Calculated properties

- rhodium silicide (Rh2Si) (space group No. 62), 0.2 at.% Rh-rich: r2SCAN + transition-state theory with r2SCAN vibrations (remark: this method missed its lab check on diffusion in compounds; a lower path may exist) activation energy for net-transport (not tracer) diffusion of Si along the b axis at 300 °C 2.97 eV, base-10 logarithm of the net-transport diffusion coefficient of silicon along [010], as distinct from its tracer value, in cm²/s at 100 °C -43.7, base-10 logarithm of the net-transport diffusion coefficient of silicon along [010], as distinct from its tracer value, in cm²/s at 300 °C -30.0, base-10 logarithm of the net-transport diffusion coefficient of silicon along [010], as distinct from its tracer value, in cm²/s at 400 °C -26.1, D0,b(Si), net-transport diffusion coefficient, not tracer 0.0001 cm²/s, activation volume ΔV* of the net-transport diffusion coefficient of Si along b (not the tracer coefficient) 0.90 atomic volumes
- nickel monosilicide (space group No. 62), 0.2 at.% Ni-rich: PBEsol + transition-state theory with r2SCAN vibrations (remark: the same calculation in r2SCAN missed its lab check on diffusion in compounds; a lower path may exist) activation energy for net-transport (not tracer) diffusion of Si along the b axis at 300 °C 1.62 eV, base-10 logarithm of the net-transport diffusion coefficient of silicon along [010], as distinct from its tracer value, in cm²/s at 100 °C -25.5, base-10 logarithm of the net-transport diffusion coefficient of silicon along [010], as distinct from its tracer value, in cm²/s at 300 °C -18.1, base-10 logarithm of the net-transport diffusion coefficient of silicon along [010], as distinct from its tracer value, in cm²/s at 400 °C -16.0
- HfSi (space group Pnma), stoichiometric crystal: RPBE + transition-state theory with r2SCAN vibrations (remark: the same calculation in r2SCAN missed its lab check on diffusion in compounds; a lower path may exist) diffusion activation energy Q of Si in the c direction at 300 °C (net atomic transport, not tracer) 5.26 eV, log10 of the mass-transport (non-tracer) diffusion coefficient of Si along the c axis in cm²/s at 100 °C -71.0, log10 of the mass-transport (non-tracer) diffusion coefficient of Si along the c axis in cm²/s at 300 °C -46.2, log10 of the mass-transport (non-tracer) diffusion coefficient of Si along the c axis in cm²/s at 400 °C -39.3
- CaSi (space group Cmcm), stoichiometric crystal: RPBE + transition-state theory with r2SCAN vibrations (remark: the same calculation in r2SCAN missed its lab check on diffusion in compounds; a lower path may exist) activation energy for net-transport (not tracer) diffusion of Si along the b axis at 300 °C 2.85 eV, base-10 logarithm of the net-transport diffusion coefficient of silicon along [010], as distinct from its tracer value, in cm²/s at 100 °C -38.0, base-10 logarithm of the net-transport diffusion coefficient of silicon along [010], as distinct from its tracer value, in cm²/s at 300 °C -24.6, base-10 logarithm of the net-transport diffusion coefficient of silicon along [010], as distinct from its tracer value, in cm²/s at 400 °C -20.8
- palladium monosilicide (space group No. 62), 0.2 at.% Pd-rich: PBEsol + transition-state theory with r2SCAN vibrations (remark: the same calculation in r2SCAN missed its lab check on diffusion in compounds; a lower path may exist) activation energy for net-transport (not tracer) diffusion of Si along the b axis at 300 °C 1.00 eV, base-10 logarithm of the net-transport diffusion coefficient of silicon along [010], as distinct from its tracer value, in cm²/s at 100 °C -17.8, base-10 logarithm of the net-transport diffusion coefficient of silicon along [010], as distinct from its tracer value, in cm²/s at 300 °C -13.1, base-10 logarithm of the net-transport diffusion coefficient of silicon along [010], as distinct from its tracer value, in cm²/s at 400 °C -11.8
- titanium disilicide (space group No. 63), 0.2 at.% Ti-rich: RPBE + transition-state theory with r2SCAN vibrations (remark: the same calculation in r2SCAN missed its lab check on diffusion in compounds; leaves out a mechanism that could be faster; a lower path may exist) activation energy for net-transport (not tracer) diffusion of Si along the a axis at 300 °C 0.84 eV, log₁₀ of the a-axis Si diffusivity for net mass transport (not the tracer diffusivity) in cm²/s at 100 °C -14.9, log₁₀ of the a-axis Si diffusivity for net mass transport (not the tracer diffusivity) in cm²/s at 300 °C -10.8, log₁₀ of the a-axis Si diffusivity for net mass transport (not the tracer diffusivity) in cm²/s at 400 °C -9.8
- dinickel silicide (space group No. 62), stoichiometric compound: RPBE + transition-state theory with r2SCAN vibrations (remark: the same calculation in r2SCAN missed its lab check on diffusion in compounds; a lower path may exist) activation energy for net-transport (not tracer) diffusion of Si along the a axis at 300 °C 2.49 eV, log₁₀ of the a-axis Si diffusivity for net mass transport (not the tracer diffusivity) in cm²/s at 100 °C -35.7, log₁₀ of the a-axis Si diffusivity for net mass transport (not the tracer diffusivity) in cm²/s at 300 °C -24.0, log₁₀ of the a-axis Si diffusivity for net mass transport (not the tracer diffusivity) in cm²/s at 400 °C -20.7
- Pd2Si (space group P-62m), 0.2 at.% excess Si: PBEsol + transition-state theory with r2SCAN vibrations (remark: the same calculation in r2SCAN missed its lab check on diffusion in compounds; the crystal distorts easily, so it may depend on the cell; a lower path may exist) diffusion activation energy Q of Si in the c direction at 300 °C (net atomic transport, not tracer) 0.00 eV
- tantalum disilicide (space group No. 180), stoichiometric compound: r2SCAN + transition-state theory with r2SCAN vibrations (remark: this method missed its lab check on diffusion in compounds; a lower path may exist) diffusion activation energy Q of Si in the c direction at 300 °C (net atomic transport, not tracer) 2.91 eV, log10 of the mass-transport (non-tracer) diffusion coefficient of Si along the c axis in cm²/s at 100 °C -40.8, log10 of the mass-transport (non-tracer) diffusion coefficient of Si along the c axis in cm²/s at 300 °C -27.1, log10 of the mass-transport (non-tracer) diffusion coefficient of Si along the c axis in cm²/s at 400 °C -23.3, frequency factor D0 for net transport of silicon along c, as distinct from tracer diffusion 0.03 cm²/s, activation volume for net-transport (non-tracer) diffusion of Si along the c axis 1.01 atomic volumes
- pentatitanium trisilicide (space group No. 193), 0.2 at.% Si-rich: RPBE + transition-state theory with r2SCAN vibrations (remark: the same calculation in r2SCAN missed its lab check on diffusion in compounds; a lower path may exist) in-plane (basal) diffusion activation energy Q of Si at 300 °C (net atomic transport, not tracer) 4.34 eV, lg(D⊥c/(cm²/s)) of Si, net-transport non-tracer diffusivity, T = 100 °C -59.2, lg(D⊥c/(cm²/s)) of Si, net-transport non-tracer diffusivity, T = 300 °C -38.7, lg(D⊥c/(cm²/s)) of Si, net-transport non-tracer diffusivity, T = 400 °C -33.1
- yttrium monosilicide (space group No. 63), 0.2 at.% Si-rich: RPBE + transition-state theory with r2SCAN vibrations (remark: the same calculation in r2SCAN missed its lab check on diffusion in compounds; a lower path may exist) activation energy for net-transport (not tracer) diffusion of Si along the a axis at 300 °C 1.90 eV, log₁₀ of the a-axis Si diffusivity for net mass transport (not the tracer diffusivity) in cm²/s at 100 °C -31.9, log₁₀ of the a-axis Si diffusivity for net mass transport (not the tracer diffusivity) in cm²/s at 300 °C -22.9, log₁₀ of the a-axis Si diffusivity for net mass transport (not the tracer diffusivity) in cm²/s at 400 °C -20.4
- calcium disilicide (space group No. 166), stoichiometric compound: RPBE + transition-state theory with r2SCAN vibrations (remark: the same calculation in r2SCAN missed its lab check on diffusion in compounds; a lower path may exist) in-plane (basal) diffusion activation energy Q of Si at 300 °C (net atomic transport, not tracer) 1.07 eV, lg(D⊥c/(cm²/s)) of Si, net-transport non-tracer diffusivity, T = 100 °C -16.0, lg(D⊥c/(cm²/s)) of Si, net-transport non-tracer diffusivity, T = 300 °C -11.0, lg(D⊥c/(cm²/s)) of Si, net-transport non-tracer diffusivity, T = 400 °C -9.6
- osmium monosilicide (space group No. 221), stoichiometric compound: PBEsol + transition-state theory with r2SCAN vibrations (remark: the same calculation in r2SCAN missed its lab check on diffusion in compounds; a lower path may exist) activation energy for net-transport (not tracer) diffusion of Si at 300 °C 3.31 eV, log10 of the mass-transport (non-tracer) diffusion coefficient of Si in cm²/s at 100 °C -45.6, log10 of the mass-transport (non-tracer) diffusion coefficient of Si in cm²/s at 300 °C -30.0, log10 of the mass-transport (non-tracer) diffusion coefficient of Si in cm²/s at 400 °C -25.7
- pentatungsten trisilicide (space group No. 140), stoichiometric compound: RPBE + transition-state theory with r2SCAN vibrations (remark: the same calculation in r2SCAN missed its lab check on diffusion in compounds; leaves out a mechanism that could be faster; a lower path may exist) diffusion activation energy Q of Si in the c direction at 300 °C (net atomic transport, not tracer) 1.62 eV, log10 of the mass-transport (non-tracer) diffusion coefficient of Si along the c axis in cm²/s at 100 °C -25.1, log10 of the mass-transport (non-tracer) diffusion coefficient of Si along the c axis in cm²/s at 300 °C -17.5, log10 of the mass-transport (non-tracer) diffusion coefficient of Si along the c axis in cm²/s at 400 °C -15.4
- lutetium monosilicide (space group No. 63), 0.2 at.% Si-rich: RPBE + transition-state theory with r2SCAN vibrations (remark: the same calculation in r2SCAN missed its lab check on diffusion in compounds; a lower path may exist) diffusion activation energy Q of Si in the c direction at 300 °C (net atomic transport, not tracer) 1.97 eV, log10 of the mass-transport (non-tracer) diffusion coefficient of Si along the c axis in cm²/s at 100 °C -32.9, log10 of the mass-transport (non-tracer) diffusion coefficient of Si along the c axis in cm²/s at 300 °C -23.6, log10 of the mass-transport (non-tracer) diffusion coefficient of Si along the c axis in cm²/s at 400 °C -21.1
- zirconium monosilicide (space group No. 63), 0.2 at.% Si-rich: RPBE + transition-state theory with r2SCAN vibrations (remark: the same calculation in r2SCAN missed its lab check on diffusion in compounds; a lower path may exist) activation energy for net-transport (not tracer) diffusion of Si along the b axis at 300 °C 3.58 eV, base-10 logarithm of the net-transport diffusion coefficient of silicon along [010], as distinct from its tracer value, in cm²/s at 100 °C -53.6, base-10 logarithm of the net-transport diffusion coefficient of silicon along [010], as distinct from its tracer value, in cm²/s at 300 °C -36.7, base-10 logarithm of the net-transport diffusion coefficient of silicon along [010], as distinct from its tracer value, in cm²/s at 400 °C -32.0